Calculated properties

Within LDA, orthorhombic ReIr₅ in Cmmm (biaxial ε∥ = -1.5%, (001) plane) is found to have a V/N of 13.7 Å³/atom.